crystal; case; theory; remark; result
indium gallium oxide (amorphous, 3 In per 1 Ga); "In atom (bonded to 5 O; 3.41 Å from the defect) at interstitial H (charge -1; as H on metal; nearest metals In at 1.8 Å, In at 1.9 Å, Ga at 2.8 Å, In at 3.1 Å and In at 3.4 Å)"; LAK on r2SCAN geometries; "such values missed their lab check, which had only other elements; a learned potential made the glass; usually not the lowest form at this charge; the sign means little, as η is near 1"; ¹¹⁵In C_Q -235 MHz
a-In2O3; "In atom (bonded to 6 O; 2.62 Å from the defect) at interstitial H (charge -1; as a hydroxyl; nearest metals In at 2.5 Å, In at 2.6 Å, In at 2.8 Å, In at 2.9 Å and In at 3.0 Å)"; HSE06 on r2SCAN geometries; "such values missed their lab check, which had only other elements; a learned potential made the glass; it may ionize in a larger cell; metals trap two of the electrons, and in HSE06 such forms are almost never as stable as charge +1; includes a lasting rearrangement of the glass"; ¹¹⁵In C_Q 152 MHz
indium zinc oxide (amorphous, 5 In per 1 Zn); "In atom (bonded to 6 O; 3.91 Å from the defect) at an O vacancy holding one H (charge -1; as H on metal; the missing O was bonded to 3 In; nearest metals In at 1.8 Å, In at 2.1 Å, In at 2.4 Å, In at 3.4 Å and In at 3.6 Å)"; DFT-r2SCAN; "such values missed their lab check, which had only other elements; a learned potential made the glass; it may ionize in a larger cell; metals trap two of the electrons, and in HSE06 such forms are almost never as stable as charge +1; the sign means little, as η is near 1"; "¹¹⁵In C_Q -153 MHz; EFG asymmetry parameter η 0.95"
amorphous InGaZnO4; "In atom (neighbours O at 2.10, 2.20, 2.23, 2.24 and 2.41 Å; H at 1.80 Å; nearest metal Zn at 3.09 Å; 1.8 Å from the defect) at an O vacancy with one H 3.4 Å away (charge -1; as H on metal; the missing O was bonded to 3 In and 1 Ga; the metals nearest to the vacant site are Ga at 1.5 Å, Zn at 1.9 Å, Ga at 2.2 Å, Zn at 3.2 Å and Ga at 3.3 Å)"; DFT-r2SCAN; "such values missed their lab check, which had only other elements; a learned potential made the glass; metals trap two of the electrons, and in HSE06 such forms are almost never as stable as charge +1"; "¹¹⁵In C_Q -290 MHz; EFG asymmetry parameter η 0.73"
indium gallium oxide (amorphous, 1 In per 2 Ga); "In atom (bonded to 6 O; to 7 O without the defect; 2.28 Å from the defect) at an O vacancy (charge +2; the missing O was bonded to 3 In and 1 Ga; nearest metals Ga at 2.3 Å, In at 2.3 Å, In at 2.4 Å, In at 2.7 Å and Ga at 2.9 Å)"; DFT-r2SCAN; "such values missed their lab check, which had only other elements; a learned potential made the glass"; "¹¹⁵In C_Q 112 MHz; EFG asymmetry parameter η 0.59"
indium gallium oxide (amorphous, 2 In per 1 Ga); "In atom (bonded to 5 O; 3.51 Å from the defect) at two interstitial H from a split H2 (charge 0; as one H on metal and a hydroxyl; the metals nearest to either H are In at 1.8 Å, Ga at 2.6 Å, In at 2.7 Å, In at 2.7 Å and In at 2.8 Å)"; HSE06 on r2SCAN geometries; "such values missed their lab check, which had only other elements; a learned potential made the glass"; ¹¹⁵In C_Q 211 MHz
amorphous 2:3:1 indium-gallium-zinc oxide; "In atom (with a share of the trapped electrons; neighbours O at 2.06, 2.14 and 2.15 Å; nearest metal In at 2.84 Å; 1.44 Å from the defect) at an O vacancy (charge 0; the missing O was bonded to 3 In; nearest metals In at 1.4 Å, In at 2.1 Å, In at 2.2 Å, Ga at 3.1 Å and Zn at 3.3 Å)"; HSE06 on r2SCAN geometries; "such values missed their lab check, which had only other elements; a learned potential made the glass"; "¹¹⁵In C_Q -210 MHz; EFG asymmetry parameter η 0.08"
amorphous 5:1:3 indium-gallium-zinc oxide; "In atom (bonded to 5 O; 3.84 Å from the defect) at an O vacancy holding one H (charge -1; as H on metal; the missing O was bonded to 4 In; nearest metals In at 1.7 Å, In at 1.8 Å, In at 2.2 Å, In at 2.4 Å and Zn at 3.2 Å)"; LAK on r2SCAN geometries; "such values missed their lab check, which had only other elements; a learned potential made the glass; it may ionize in a larger cell; metals trap two of the electrons, and in HSE06 such forms are almost never as stable as charge +1"; ¹¹⁵In C_Q -216 MHz